{"compound": "amorphous InGaZnO₄", "system": "O atom (bonded to 2 In and 2 Zn; 3.12 Å from the defect) at interstitial H (charge +1; as a hydroxyl; nearest metals Zn at 2.2 Å, In at 2.5 Å, In at 2.6 Å, Ga at 2.6 Å and In at 2.7 Å)", "method": "HSE06 on r2SCAN geometries", "remark": "such values missed their lab check; a learned potential made the glass", "¹⁷O C_Q [MHz]": 2.02}